Calculated properties

| Crystal | Space group | System | Functional | Remark | Result |
|---|---|---|---|---|---|
| amorphous oxide with a metal composition of In:Ga:Zn = 3:1:1 | - | In atom (bonded to 5 O at 2.06 to 2.38 Å), defect-free, melt-quenched sample 4 | r²SCAN with semicore states | such values missed their lab check, which had only other elements; a learned potential made the glass | ¹¹⁵In quadrupolar coupling constant C_Q 162 MHz |
| amorphous oxide with a metal composition of In:Ga:Zn = 1:3:6 | - | Ga atom (neighbours O at 1.83, 1.83 and 1.86 Å; H at 1.63 Å; nearest metal Zn at 3.02 Å; 1.63 Å from the defect) at an O vacancy holding one H (charge +1; as H on metal; the missing O was bonded to 1 Ga and 2 Zn; nearest metals Ga at 1.8 Å, Zn at 1.9 Å, Zn at 2.3 Å, Zn at 2.6 Å and Ga at 3.3 Å) | r2SCAN | not checked against measurements; a learned potential made the glass; without the cell's charged background, about 0.2 eV higher per unit of positive charge; with the core hole its sign may differ | Ga 1s BE shift (initial state only) vs. mean Ga BE of the defect-free film 0.69 eV; defect-induced initial-state shift in the Ga 1s binding energy of the same atom 0.74 eV |
| product complex of the gas-phase ligand exchange Cu(acac)2 + AlH(CH3)2 → CuH(acac) + Al(acac)(CH3)2 | - | doublet; acac: acetylacetonate | ωB97M-V//ωB97X-D3(BJ) | not checked against measurements | enthalpy relative to the separated reactants at 298 K -172.5 kJ mol⁻¹ |
| rhenium at the coincidence-lattice interface of molybdenum (110) with the tantalum-terminated (0001) face of WC-type TaN | - | area per solute 1.05 nm², supercell with 15:14 surface cells, rotation angle 0.4°, in-plane strains in TaN of 1.4% and -0.7% | RPBE | the same calculation in r2SCAN missed its lab check; an idealized interface, with no sites tried inside the TaN | Rice-Wang change in work of separation per solute atom, solute on the Mo fracture surface (negative if embrittling) 0.24 eV |
| CH2CHCH* + O* -> CH2CHC* + OH* on Ru (0001) | - | - | RPBE//rev-vdW-DF2 | not checked against measurements | energy change of the surface reaction, each species adsorbed on its own 0.33 eV |
| amorphous oxide with a metal composition of In:Ga:Zn = 2:2:1 | - | In atom (bonded to 5 O and 1 H; to 5 O without the defect; 1.91 Å from the defect) at interstitial H (charge -1; as H on metal; nearest metals Ga at 1.6 Å, In at 1.9 Å, Ga at 2.7 Å, Zn at 3.1 Å and Ga at 3.2 Å) | LAK on r²SCAN geometries | such values missed their lab check, which had only other elements; a learned potential made the glass; usually not the lowest form at this charge | ¹¹⁵In quadrupolar coupling constant C_Q -159 MHz |
| the 180° domain wall on (10-10) in wurtzite ZnO | - | the zigzag inversion boundary IDB*, at +3% biaxial strain across the polar axis | r²SCAN+rVV10 | - | d_mean(Zn) inside a domain 1.988 Å; average bond length of Zn at the domain wall 1.990 Å; average bond distance around Zn in the transition state of domain-wall migration 2.007 Å |
| non-crystalline HfO2 carrying 6.7 OH per nm² of surface | - | F atom (bonded to Hf of the surface) of reacted XeF2 (split into Xe (with no bond to the surface) and 2 × F (on Hf)), adsorbed at an areal density of 0.84/nm² | HSE06 ΔSCF on r²SCAN+rVV10 geometries | not checked against measurements; one small patch, and a learned potential made the glass; other products may be lower | F 1s CLS vs. Xe-bonded F in gas-phase XeF2 -3.55 eV |
| a free-standing (010) film of 6 cation layers cut from polar orthorhombic (Pca21) ZrO2 | - | polar axis c, with 1 × (O replaced by NH) on each face per 27 Å² cell | one-shot HSE06 on r²SCAN+rVV10 orbitals and geometries | not checked against measurements | surface energy γ (mean of both faces, relative to the crystal and free NH3 and H2O at 0 K) 2.45 J m-2; energy with respect to the bulk monoclinic (P21/c) phase and isolated NH3 and H2O molecules at 0 K 745.7 meV per cation; bulk energy of the parent phase with respect to monoclinic P21/c bulk 62.4 meV per cation; ΔE_rxn of the bare slab with NH3, evolving H2O, per O exchanged for NH (negative if exothermic) 1.174 eV |
| AlAs | F-43m | in tension along [110], other stresses relaxed | r2SCAN | - | transverse strain along [001] at 1% tensile strain -0.5 %; transverse strain along [001] at 2.5% tensile strain -1.2 %; transverse strain along [001] at 5% tensile strain -2.4 %; transverse strain along [001] at 7.5% tensile strain -3.8 %; transverse strain along [001] at 10% tensile strain -5.1 %; transverse strain along [001] at 12.5% tensile strain -6.6 % |
| amorphous In-Ga-Zn oxide (In:Ga:Zn = 10:1:1) | - | O atom (bonded to 4 In at 2.16 to 2.32 Å), defect-free, quenched sample 2 | LAK on r²SCAN geometries | such values missed their lab check; a learned potential made the glass | C_Q(¹⁷O) 2.43 MHz |
| α-cristobalite SiO2(101) surface with 4.9 single silanol groups per nm² | - | band of the torsion of OH bonded to Si (one mode per cell) at the reacting site after the step O-H* + SiMe2(NMe2)2 → O-SiMe2(NMe2)* + HNMe2, in-plane cell area of 1.6 nm² | r²SCAN+rVV10 | not checked against measurements; the product may have lower forms | infrared intensity per cell for polarization perpendicular to the surface 8.7 km/mol |
| free pair of neutral nitrogen and zinc atoms | - | lowest-energy electronic state found | scalar-relativistic r²SCAN | - | gap from the lowest to the next electron configuration found with the atoms 1 Å apart 0.04 eV; gap from the lowest to the next electron configuration found with the atoms 1.1 Å apart 0.41 eV; gap from the lowest to the next electron configuration found with the atoms 1.2 Å apart 0.87 eV; gap from the lowest to the next electron configuration found with the atoms 1.4 Å apart 0.85 eV; gap from the lowest to the next electron configuration found with the atoms 1.5 Å apart 0.41 eV; gap from the lowest to the next electron configuration found with the atoms 1.6 Å apart 0.04 eV |
| IrAl film growth from [Ir(acac)3]–Al(CH3)2Cl–H2 thermal ALD cycles on IrAl(110) terminated by both aluminum and iridium | - | doses: 10 Pa for 2 s then 100 Pa for 10 s then 100 Pa for 10 s, with 5 s purges, acac: acetylacetonate | a mean-field microkinetic model on rev-vdW-DF2 (worse than guessing on published processes) | this model missed its lab check; the model has no sink for the precursor's carbon, so any that stays limits growth; some by-products' volatility is assumed; saturation is unsure, as dense layers rebuild the surface; no growth of IrAl; that may be false, as this functional puts deposition too far uphill; not yet steady | net number of Al atoms deposited per unit area per cycle at 300 °C 0.14 atoms/nm²; net number of Ir atoms deposited per unit area per cycle at 300 °C 0.024 atoms/nm²; net number of Al atoms deposited per unit area per cycle at 400 °C 0.015 atoms/nm²; net number of Ir atoms deposited per unit area per cycle at 400 °C 0.00 atoms/nm² |
| Ag_3 cluster supported on a MoS2 monolayer | - | lowest-energy isomer identified, without surface reaction | PBEsol | the same calculation in r2SCAN+rVV10 missed its lab check | Eb = [n E_adatom/slab − E_cluster/slab − (n − 1) E_slab]/n 0.74 eV; adatom detachment energy (one atom, final state an isolated adatom) 1.14 eV; E_form per atom (vs. bulk metal) 1.53 eV; binding energy per atom relative to free atoms (positive = bound) 1.56 eV |
| gas-phase insertion reaction of SiH2 with Nb(CH3)3Cl2 giving Nb(SiH2Cl)(CH3)3Cl | - | - | PBE0-D3(BJ)//ωB97X-D3(BJ) | the same calculation in ωB97M-V missed its lab check on transition metals' reaction enthalpies; the bond is only partly broken in the product | ΔrH(298 K) -187.1 kJ mol⁻¹ |
| the gas-phase reaction SiH3Cl + HF → SiH3F + HCl | - | - | CCSD(T)//PBE0-D3(BJ) | - | ΔH_rxn at 298 K -38.9 kJ mol⁻¹ |
| splitting of adsorbed SiIN(C(CH3)(NCH3))(CH3) into surface-bound SiI and N,N'-dimethylacetamidinate fragments on the CoSi(100) face terminated by both cobalt and silicon | - | Me-amd: N,N'-dimethylacetamidinate | harmonic transition-state theory on rev-vdW-DF2 | this method missed its lab check on barriers; an adsorbate has partly split; close to its periodic image, so may depend on the cell's size | log10 k_fwd (s⁻¹) at 200 °C 11.8; log10 k_fwd (s⁻¹) at 300 °C 11.9; log10 k_fwd (s⁻¹) at 400 °C 11.9 |
| CaSn | Cmcm | unit cell chosen so that c < a < b | RPBE + Boltzmann transport with electron-phonon scattering | the same calculation in r2SCAN missed its lab check | a-axis phonon-limited resistivity at 295 K 38.0 μΩ cm; electrical resistivity due to phonon scattering at 295 K, current along b 69.4 μΩ cm; ρph along the c axis at 295 K 34.1 μΩ cm; phonon-limited ρ (295 K, from direction-averaged σ) 42.8 μΩ cm; phonon-limited electron mean free path at 295 K, calculated as ρλ divided by the phonon-limited resistivity 6.50 nm |
| IGZO | P2/m | pair made of hydrogen at an interstitial site and an indium vacancy, row-ordered Ga/Zn, charge state -2, Cs symmetry | r2SCAN | - | H-O bond distance at the defect site 0.976 Å; total spin moment m_spin 0 μ_B |
| O at the Σ3 (112)[1-10] symmetric tilt grain boundary (coherent twin) in bcc Mo | - | interstitial, 1.37 solute atoms per nm² | LAK + Landauer transport | the same calculation in r2SCAN missed its lab check on pure metals' clean boundaries; may not be converged | solute contribution to the specific grain boundary resistance 0.117 fΩ m²; specific resistance (resistance × area) 0.793 fΩ m²; mean reflection coefficient for electrons 47.8 %; area-normalized Landauer conductance 0.6024 ×10¹⁵ S/m² |
| the reaction SiH4* + I* → SiH3* + HI* on Si-terminated ZrSi2(021) (axes c < a < b) | - | - | rev-vdW-DF2 | not checked against measurements | energy change of the surface reaction, each species adsorbed on its own 0.61 eV |
| rock-salt magnesium oxide | - | yttrium-for-magnesium substitution, +1 charge state, 1 × 10²⁰ defects per cm³, excluding phonon scattering by free carriers | PBEsol (partly with r²SCAN force constants) + T-matrix and Boltzmann transport | the same calculation in r2SCAN missed its lab check on dopants that give free carriers | lattice thermal conductivity κL at 300 K in the mass-only approximation for defect scattering 44.9 W m⁻¹ K⁻¹ |
| amorphous oxide with a metal composition of In:Ga:Zn = 4:2:3 | - | O atom (bonded to 1 In, 2 Ga and 1 Zn; 3.43 Å from the defect) at interstitial H (charge -1; as H on metal; nearest metals Zn at 1.7 Å, Zn at 1.8 Å, In at 2.4 Å, In at 3.2 Å and Ga at 3.2 Å) | r2SCAN | such values missed their lab check; a learned potential made the glass; usually not the lowest form at this charge; includes a lasting rearrangement of the glass | C_Q(¹⁷O) 2.72 MHz; ηQ 0.23 |
| the gas-phase dissociative electron attachment e⁻ + Ni(CO)3 → Ni(CO)2⁻ + CO | - | - | CCSD(T)//ωB97X-D3(BJ) | not checked against measurements; spin-contaminated | 0 K thermochemical threshold energy 1.06 eV |
| bare W(110) | - | MoCl5 adsorbed on a full inhibitor layer of 1-hexene (bound by BuCHCH2 → C6H11* + ½ H2; 3.4 per nm²), 1.48 nm² cell | transition-state theory on r²SCAN+rVV10 | not checked against measurements; it binds more strongly between the inhibitors; the adsorbed precursor is ionized, so this holds only at about one per cell; with estimated vibrations | Arrhenius activation energy of molecular desorption at 400 °C 2.16 eV; log10 A (s⁻¹), molecular desorption, 400 °C 16.8; log10 of the molecular desorption rate constant in s⁻¹ at 250 °C -4.0; log10 of the molecular desorption rate constant in s⁻¹ at 400 °C 0.7; log10 of the molecular desorption rate constant in s⁻¹ at 550 °C 3.6 |
| the gas-phase dissociative electron attachment e⁻ + OsBr3 → OsBr2 + Br⁻ | - | - | ωB97M-V//ωB97X-D3(BJ) | not checked against measurements | 0 K thermochemical threshold energy -0.90 eV |
| reaction 3 Pt(MeCp)(CH3)3(g) + 1/2 Si2Cl6(g) → Pt3Si(s) + 3 cyclo[C(CH2)CHCHCHCH](g) + 9/4 C2H4(g) + 9/2 CH4(g) + 3 HCl(g) | - | - | RPBE//rev-vdW-DF2 | this method missed its lab check, putting depositions too far uphill | ΔEel for the reaction -1.47 eV; reaction free energy ΔG(T = 200 °C, pi = 1 bar for each gas) -7.96 eV; reaction free energy ΔG(T = 300 °C, pi = 1 bar for each gas) -9.16 eV; reaction free energy ΔG(T = 400 °C, pi = 1 bar for each gas) -10.34 eV |
| Zn and Si co-doped wurtzite GaN (16.7% and 16.7% of cation sites, respectively) | - | (0001) film, in-plane biaxial strain 0%, a single quasi-random Ga32Zn8Si8N48 configuration | r2SCAN | not checked against measurements | longitudinal sound velocity v33^D 8.31 km/s |
| bare NiSi(010), in the setting Pnma, whose b is the shortest axis | - | N atom (bonded to 2 Si and 2 Ni of the surface) of reacted NF3 (split into N (on Ni and Si) and 3 × F (on Si)), coverage 0.89 per nm² | r²SCAN on r²SCAN+rVV10 geometries | the thin slab distorts; the surface is metastable, as it has a lower form; other products may be lower | Bader charge on N in the ground state -1.89 e; Bader charge on N in the core-hole state, including the charge of the hole -1.59 e; screening electrons gained by the adsorbate with the core hole (Bader count, which overstates charge transfer) 0.69 |
| gas-phase ion-pair dissociation e⁻ + GeCl(NH2)2 → Ge(NH2)2⁺ + Cl⁻ + e⁻ | - | - | CCSD(T)//ωB97X-D3(BJ) | not checked against measurements | 0 K thermochemical threshold energy 7.17 eV |
| HCN(ads) → CN(ads) + H(ads) on Si-terminated Mo5Si3(110) | - | - | harmonic transition-state theory on rev-vdW-DF2 | this method missed its lab check on barriers; a much lower path may exist | log10 k_fwd (s⁻¹) at 200 °C 3.6; log10 k_fwd (s⁻¹) at 300 °C 5.3; log10 k_fwd (s⁻¹) at 400 °C 6.6; log₁₀(k_−1/s⁻¹), reverse step, per site with θ = 1 for each reacting adsorbate, T = 300 °C 2.5; base-10 logarithm of the reactive sticking coefficient at 300 °C 0.0 |